Relaxed structures from a DFT study of an O vacancy near the interface of ZrO2/SiO2 on Si(001)

They can include metastable forms and reference structures, such as a clean host or a free molecule. Learned potentials proposed many of the starting structures, and made any amorphous part.

A periodic cell (H8O259Si244Zr66), relaxed in HSE06:
577
Lattice="10.8885 10.8885 0 -10.8885 10.8885 0 1.0815 -0.3679 38.1182" pbc="T T T"
O -2.579 8.108 0.223
O -8.037 13.617 0.184
O 2.854 13.62 0.176
O -2.564 19.048 0.153
Si -1.407 20.189 0.237
Si -1.418 9.241 0.283
Si -6.867 14.746 0.319
Si 4.023 14.751 0.314
Si 1.586 1.74 0.449
Si 1.986 7.033 0.384
Si 4.075 9.386 0.426
Si 1.593 12.624 0.44
Si -3.697 17.902 0.368
Si 2 17.947 0.387
Si -3.703 6.976 0.519
Si -6.791 9.398 0.452
Si -3.389 12.699 0.579
Si 7.494 12.692 0.637
Si -1.714 14.468 0.626
Si -1.718 3.576 0.654
Si 0.232 19.048 1.546
Si 0.238 8.132 1.577
Si -8.07 10.95 1.644
Si 2.816 10.943 1.637
Si 3.014 5.461 1.744
Si 5.638 8.193 1.707
Si -2.413 10.905 1.706
Si 8.491 10.904 1.734
Si -5.222 13.672 1.678
Si 5.657 13.682 1.7
Si -2.614 16.31 1.735
Si 3.014 16.357 1.741
Si -2.593 5.39 1.826
Si -5.264 8.199 1.773
Si 0.096 2.769 1.89
Si 0.095 13.658 1.871
Si -1.114 6.791 3.026
Si -9.372 9.536 3.012
Si 1.519 9.534 3.016
Si 7.026 9.564 3.039
Si -6.624 12.272 2.999
Si 4.257 12.267 3
Si -1.131 17.69 2.974
Si 1.552 4.163 3.099
Si -6.557 6.805 3.15
Si 4.347 6.814 3.118
Si -3.857 9.579 3.059
Si -3.966 15.026 3.141
Si 1.549 15.052 3.088
Si -1.109 1.293 3.219
Si -3.975 4.117 3.191
Si -1.118 12.182 3.195
Si -7.989 8.196 4.403
Si -2.493 8.171 4.391
Si 2.914 8.195 4.393
Si -5.263 10.921 4.399
Si 5.625 10.911 4.389
Si -7.965 13.631 4.401
Si -2.549 13.614 4.429
Si 2.915 13.63 4.398
Si 0.187 16.389 4.436
Si -2.496 19.054 4.373
Si -2.548 2.71 4.459
Si 0.204 5.49 4.469
Si 5.638 5.477 4.537
Si -10.637 10.836 4.517
Si 0.242 10.84 4.506
Si -5.258 5.475 4.564
Si -1.164 4.092 5.797
Si 4.25 4.09 5.814
Si -3.841 6.842 5.826
Si 7.049 6.839 5.813
Si 1.567 6.851 5.794
Si -6.61 9.548 5.776
Si -1.16 9.502 5.814
Si 4.281 9.547 5.774
Si 6.972 12.249 5.793
Si -9.288 12.261 5.808
Si -3.912 12.267 5.785
Si 1.592 12.261 5.803
Si -1.167 14.986 5.779
Si 4.24 14.971 5.824
Si 1.548 17.736 5.787
Si -1.164 20.384 5.806
Si -2.535 10.897 7.125
Si 8.354 10.885 7.129
Si 0.201 13.622 7.144
Si 2.893 16.364 7.148
Si 0.207 2.728 7.153
Si -2.505 5.452 7.185
Si 2.906 5.476 7.151
Si -5.238 8.197 7.157
Si 0.203 8.163 7.181
Si 5.655 8.193 7.152
Si -7.942 10.909 7.18
Si 2.944 10.908 7.174
Si -5.257 13.624 7.155
Si 5.628 13.616 7.157
Si -2.505 16.34 7.177
Si 0.195 19.049 7.181
Si -1.181 1.361 8.493
Si -3.897 4.082 8.516
Si 1.556 4.118 8.507
Si -6.607 6.812 8.505
Si 4.289 6.813 8.508
Si -9.325 9.53 8.515
Si 1.566 9.532 8.517
Si 7.02 9.548 8.52
Si -3.869 9.555 8.518
Si -6.579 12.272 8.542
Si -1.181 12.256 8.491
Si 4.305 12.267 8.543
Si -3.895 14.974 8.516
Si 1.549 15.006 8.506
Si -1.149 6.81 8.555
Si -1.154 17.696 8.554
Si 0.161 10.873 9.845
Si 11.05 10.87 9.848
Si 2.946 2.787 9.858
Si -5.251 5.448 9.878
Si 0.205 5.444 9.906
Si 5.641 5.449 9.881
Si -7.945 8.182 9.879
Si -2.529 8.182 9.895
Si 2.947 8.183 9.879
Si 8.359 8.178 9.898
Si -5.201 10.916 9.892
Si 5.687 10.912 9.89
Si -2.547 13.6 9.876
Si 8.342 13.597 9.875
Si 2.943 13.675 9.855
Si 0.201 16.332 9.906
Si 1.554 1.38 11.094
Si 1.553 12.27 11.093
Si -1.207 4.085 11.219
Si -3.908 6.817 11.237
Si 1.581 6.822 11.24
Si 6.982 6.817 11.242
Si -6.539 9.533 11.221
Si 4.351 9.533 11.223
Si -1.209 14.975 11.22
Si 1.578 17.71 11.24
Si 4.309 4.107 11.293
Si -1.189 9.541 11.283
Si 9.699 9.539 11.285
Si -3.868 12.249 11.31
Si 7.02 12.247 11.309
Si 4.308 14.996 11.291
Si -7.928 10.974 12.423
Si 2.96 10.976 12.421
Si 0.169 2.655 12.459
Si 0.167 13.543 12.459
Si -2.558 5.463 12.596
Si 2.96 5.517 12.632
Si 0.212 8.175 12.598
Si -2.557 16.353 12.599
Si 2.959 16.406 12.631
Si 0.212 19.063 12.6
Si -5.211 8.178 12.659
Si 5.678 8.177 12.661
Si 8.325 10.85 12.721
Si -2.563 10.851 12.721
Si -5.219 13.621 12.682
Si 5.669 13.621 12.68
Si 1.527 4.043 13.736
Si 1.526 14.932 13.734
Si -9.226 9.604 13.766
Si 1.663 9.605 13.762
Si 4.27 12.205 13.949
Si -1.165 6.818 13.952
Si -6.618 12.204 13.95
Si -1.109 12.211 13.954
Si 9.78 12.21 13.954
Si -1.164 17.707 13.955
Si -6.639 6.919 14.079
Si 4.251 6.917 14.08
Si -3.882 15.012 14.051
Si 7.006 15.01 14.051
Si -3.886 9.477 14.177
Si 7.003 9.477 14.178
Si 2.617 2.519 15.1
Si 0.035 5.179 15.089
Si 2.616 13.409 15.097
Si 0.038 16.069 15.089
Si 0.558 0.184 15.188
Si -2.172 2.963 15.22
Si -7.615 8.777 15.241
Si 3.276 8.778 15.235
Si -5.796 10.403 15.25
Si 5.093 10.404 15.248
Si 0.558 11.073 15.184
Si -2.172 13.857 15.218
Si -5.036 5.764 15.351
Si 5.854 5.763 15.354
Si -2.646 7.843 15.501
Si 8.242 7.845 15.503
O 1.556 1.396 15.624
O 1.557 12.284 15.624
O -1.059 4.084 15.688
O -1.057 14.975 15.688
O -3.828 6.766 15.793
O 7.06 6.767 15.796
H 0.814 5.803 16.18
H 0.819 16.691 16.18
O 3.042 3.317 16.449
O 3.04 14.212 16.444
O 0.32 10.25 16.585
H 5.368 10.833 16.649
O -2.724 13.099 16.555
O 8.17 13.088 16.557
O 0.322 21.143 16.593
O 2.497 8.66 16.705
H -5.518 10.832 16.65
O 2.494 19.549 16.711
O 5.144 5.39 16.771
O 5.141 16.284 16.769
O -1.977 8.088 16.991
O -1.978 18.981 16.992
Si 1.295 9.369 17.556
Si 1.294 20.261 17.565
Si 2.584 3.386 17.998
O -0.841 5.929 18.049
Si 2.586 14.278 17.994
O -4.412 14.425 17.984
O 6.476 14.424 17.964
O -0.837 16.824 18.047
O 1.07 3.998 18.123
Si -3.015 13.614 18.06
Si 7.87 13.608 18.06
O 1.074 14.892 18.127
Si 5.319 4.644 18.184
Si -1.09 7.518 18.238
O 0.347 8.258 18.245
Si 5.323 15.531 18.177
Si -1.094 18.411 18.242
O 0.34 19.156 18.256
O -1.66 3.492 18.529
O -1.656 14.387 18.526
O -8.239 12.8 18.628
O 2.652 12.799 18.615
O 3.826 4.208 18.669
Si -0.383 4.507 18.693
O -8.907 10.268 18.724
O 1.977 10.268 18.714
O 3.83 15.095 18.667
Si -0.38 15.402 18.694
O -3.373 12.395 19.031
O 7.495 12.398 19.038
O -4.945 5.562 19.359
O 5.93 5.569 19.366
Si -8.824 11.645 19.575
Si 2.067 11.645 19.562
O -1.843 7.768 19.68
O -1.86 18.65 19.68
O 0.558 1.232 19.964
O -4.221 10.104 20.042
O 0.568 12.128 19.965
O 6.645 10.106 20.058
O -0.171 4.73 20.27
Si -3.334 11.448 20.325
Si 7.534 11.451 20.334
O -0.174 15.626 20.272
O -1.752 11.123 20.542
O 9.118 11.131 20.543
Si -4.502 5.193 20.876
O -7.95 11.479 20.92
O 2.95 11.468 20.9
Si -4.511 16.087 20.881
Si -0.497 1.012 21.141
Si -0.485 11.901 21.143
O -3.056 4.547 21.154
O -3.064 15.439 21.15
Si -1.668 7.996 21.282
Si -1.686 18.881 21.282
Zr -4.886 8.812 21.359
Zr 5.981 8.815 21.38
O -5.593 15.049 21.53
O 5.297 15.045 21.516
O -4.514 6.659 21.581
O 6.36 6.662 21.593
O -0.493 8.942 21.68
O -3.802 12.115 21.712
O 7.067 12.115 21.723
O 3.272 16.645 21.75
O -0.507 19.827 21.665
O 3.272 5.76 21.79
Zr -1.161 4.459 21.892
Zr -1.17 15.347 21.89
O -0.851 2.401 21.962
O -6.726 8.234 21.966
O 4.148 8.233 22.006
O -0.85 13.289 21.961
O -1.552 6.587 22.132
O -3.017 8.575 22.081
O 7.857 8.576 22.087
O -1.567 17.476 22.137
O 2.866 14.036 22.229
O 1.572 18.575 22.233
O 2.869 3.158 22.258
Si 3.915 4.369 22.306
O 1.562 7.675 22.288
Si 3.906 15.252 22.274
O 0.157 0.268 22.427
O 0.178 11.164 22.43
Si 3.031 7.179 22.507
Si 3.038 18.07 22.458
O -5.478 10.283 22.651
O 5.39 10.279 22.675
Zr -7.731 11.92 22.842
Zr 3.147 11.918 22.817
O 0.406 4.801 23.235
Zr 0.705 9.224 23.233
O 0.397 15.668 23.236
Zr 0.707 20.103 23.205
Zr -3.292 6.631 23.408
O -8.288 9.956 23.362
O 2.597 9.967 23.381
Zr -3.307 17.526 23.421
Zr 6.587 11.75 23.624
Zr -4.292 11.761 23.611
O -5.986 12.84 23.67
O 4.874 12.811 23.681
O 1.611 1.81 23.819
O 1.621 12.702 23.822
O -4.398 5.014 23.943
O 3.87 15.473 23.928
O 3.874 4.587 23.959
O -2.017 4.877 24.027
O -2.03 15.759 24.022
O -4.412 15.915 23.974
Zr -0.448 1.522 24.053
O -4.984 7.613 24.141
Zr -0.442 12.432 24.056
O -2.461 12.892 24.109
O 8.425 12.88 24.11
O 3.364 18.081 24.12
Zr 1.861 3.825 24.248
O 3.358 7.197 24.171
O 5.893 7.614 24.171
Zr -6.424 9.198 24.21
Zr 4.446 9.204 24.254
Zr 1.865 14.712 24.257
Zr -0.45 6.03 24.829
O 0.588 7.837 24.804
Zr -0.461 16.904 24.829
O 0.582 18.705 24.755
O -2.153 7.448 24.88
O -0.233 10.63 24.867
O 10.655 10.616 24.867
O -2.164 18.323 24.892
O -4.634 10.172 24.983
O 6.252 10.156 24.994
Zr 5.044 5.935 25.139
Zr 5.053 16.814 25.091
O -7.15 11.214 25.16
O 3.734 11.182 25.225
Zr -3.363 14.515 25.168
Zr 7.53 14.505 25.164
O 0.115 3.065 25.35
O 0.123 13.946 25.368
O 1.388 16.361 25.544
O 1.385 5.471 25.562
O -4.298 12.584 25.633
O 6.579 12.576 25.628
Zr -6.341 13.097 25.826
Zr 4.542 13.078 25.829
O 2.714 3.018 25.994
O 2.722 13.905 26.002
O -7.162 8.756 26.092
O -5.289 14.903 26.083
O 5.606 14.901 26.058
Zr 2.163 18.192 26.099
Zr 2.148 7.295 26.171
O 3.713 8.746 26.159
O -4.165 6.271 26.455
O 6.701 6.276 26.497
O -2.266 9.773 26.647
O 3.774 16.909 26.615
O -1.091 5.999 26.71
O 3.757 6.003 26.677
O 8.615 9.743 26.673
O -1.101 16.868 26.705
Zr -2.574 7.588 26.89
Zr 8.325 7.563 26.913
Zr -0.35 10.427 26.939
Zr 10.536 10.413 26.948
Zr 6.819 10.633 26.883
Zr -4.053 10.684 26.862
O 1.495 0.781 27.041
O 1.3 9.119 27.041
Zr -7.824 10.461 26.996
O 1.489 11.665 27.024
O 1.308 20.008 26.973
O -2.884 3.734 27.064
Zr 3.046 10.453 27.057
O -2.898 14.637 27.07
O -0.941 1.454 27.195
Zr 0.928 2.711 27.232
O -0.947 12.349 27.215
Zr 0.943 13.61 27.277
O -6.171 11.793 27.457
O 4.72 11.79 27.485
O 6.462 8.841 27.73
O -4.399 8.87 27.681
Zr -4.366 4.917 28.027
O -0.893 7.94 28.144
Zr -4.376 15.796 28.064
O 1.906 17.727 28.137
O -0.862 18.798 28.137
O 1.883 6.823 28.21
O -3.639 12.048 28.342
O 7.272 12.018 28.303
O -0.484 14.814 28.338
O -0.483 3.902 28.352
O 2.238 3.669 28.492
O 2.257 14.656 28.46
Zr -2.002 13.392 28.585
Zr 8.908 13.35 28.597
O -5.975 14.559 28.633
O 4.919 14.573 28.596
Zr 3.393 16.353 28.62
Zr 3.371 5.395 28.665
O -2.833 6.174 28.677
O -2.821 17.065 28.696
Zr -0.907 5.867 28.867
O -7.897 9.563 28.89
Zr -0.878 16.769 28.884
O -5.672 6.426 28.965
O 5.2 6.38 29.045
O 2.823 9.658 29.043
O -0.244 10.329 29.041
O 10.72 10.285 29.016
Zr 0.853 8.505 29.14
Zr 0.942 19.403 29.07
Zr 5.604 12.762 29.339
Zr -5.313 12.722 29.412
Zr -5.165 8.404 29.513
O 0.91 12.776 29.546
Zr 5.79 8.328 29.593
O 7.287 14.316 29.564
O -3.572 14.388 29.613
O 0.783 1.791 29.674
O -5.509 10.542 29.844
O 5.411 10.501 29.836
O 3.727 12.4 30.046
O -7.216 12.365 30.054
O 0.159 6.948 30.281
O 0.284 17.846 30.255
Zr 2.253 2.878 30.396
Zr 2.36 13.87 30.363
O 2.785 5.08 30.533
O -3.557 8.264 30.527
O 7.455 8.305 30.498
O 9.14 12.629 30.477
O -1.614 12.772 30.462
O 2.931 16.014 30.515
Zr -7.41 10.319 30.68
Zr 3.617 10.366 30.698
Zr -0.005 11.392 30.759
O -1.409 4.594 30.919
Zr 10.809 11.248 30.882
O -1.307 15.577 30.928
O 1.418 20.263 30.941
O -6.442 8.523 31.103
O 4.465 8.511 31.133
O 0.945 9.357 31.059
O 9.838 9.077 31.39
O 5.824 13.383 31.419
O -5.084 13.515 31.459
Zr 7.864 14.091 31.589
Zr -2.972 14.213 31.629
Si 8.319 8.7 31.792
O 1.944 11.766 31.797
O 1.106 14.654 31.841
O 1.955 0.859 31.851
O 0.941 3.656 31.861
Si -3.197 8.451 32.086
Si -0.266 15.451 32.146
Si -0.421 4.474 32.165
O 3.528 14.29 32.241
Zr 0.511 18.823 32.211
O 3.442 3.45 32.257
O -3.81 4.93 32.26
O -1.726 7.907 32.331
Zr 0.252 7.909 32.312
O 2.463 7.151 32.463
O -3.451 9.98 32.516
O 7.672 9.998 32.496
O -1.024 10.97 32.453
O 2.506 18.15 32.456
Zr 2.292 5.154 32.581
O -3.569 15.832 32.621
Zr 2.596 16.109 32.633
O 8.378 7.382 32.737
O 9.981 11.359 32.715
Si 4.833 13.49 32.71
Si -6.104 13.593 32.73
O 0.244 5.813 32.788
O -3.068 12.628 32.787
O 0.36 16.807 32.761
O -4.357 7.599 32.938
O 3.19 9.864 32.913
O 7.707 12.638 32.913
O -7.599 9.885 32.96
Si -2.49 11.164 33.103
O 4.248 12.02 33.089
O -6.631 12.11 33.138
O 4.765 16.848 33.129
Zr -6.696 8.024 33.166
Zr 4.07 8.03 33.231
Si 8.45 11.246 33.216
Si -8.102 11.402 33.223
Si 2.733 11.394 33.184
O -1.19 3.608 33.319
Si -4.486 5.942 33.278
O -1.024 14.523 33.274
O 5.82 7.036 33.394
Si 7.302 6.334 33.462
O 0.288 19.653 34.007
O 0.296 8.699 34.124
O 5.422 14.206 34.053
O -5.535 14.332 34.063
O 1.946 0.791 34.543
O 2.612 5.246 34.525
O 1.916 11.695 34.507
O 2.471 16.154 34.587
O -3.692 5.844 34.695
O -2.634 11.027 34.727
O 8.208 10.968 34.808
Si -0.857 14.384 34.929
Si -0.925 3.431 34.965
O 3.568 18.517 35.014
O 3.398 7.652 35.053
O 0.616 2.904 35.286
O 0.646 13.8 35.306
O -1.63 7.449 35.44
O -2.077 13.47 35.431
O -1.274 4.899 35.531
Si -0.124 8.088 35.55
O 3.479 13.443 35.542
O 8.79 13.383 35.517
O -1.173 15.867 35.478
Si -2.312 17.066 35.522
O -1.495 18.461 35.472
Si -0.03 19.14 35.509
O 3.464 2.575 35.574
Si 2.466 6.441 35.612
Si 5.098 13.705 35.586
Si -5.804 13.754 35.571
Si 2.538 17.397 35.618
Si 1.949 1.966 35.663
Si -2.416 6.055 35.687
Si -3.073 12.217 35.728
O -4.679 12.557 35.671
Si 1.959 12.85 35.653
O 0.924 6.889 35.83
Si 7.779 12.145 35.82
O 6.176 12.483 35.759
O 1.076 18.029 35.859
O -0.03 9.143 36.805
O -5.473 14.725 36.843
O 5.419 14.711 36.831
O 0.003 20.194 36.779
O -3.052 16.997 36.992
O 1.85 1.278 37.126
O 2.845 5.882 37.089
O 1.878 12.138 37.106
O 2.887 16.8 37.088
O -3.055 6.014 37.176
O -2.749 11.746 37.229
H 5.776 9.593 37.321
O 8.106 11.683 37.318
H -0.158 3.622 37.44
H -5.058 9.603 37.362
H -0.147 14.494 37.409
O -6.792 7.9 38.095
O 4.073 7.879 38.086
